Calculated properties

At the r2SCAN+rVV10 level, rhombohedral Rb2Ni9In8Ga3 (R-3m) shows a net spin moment of 0.00 Bohr magnetons per atom.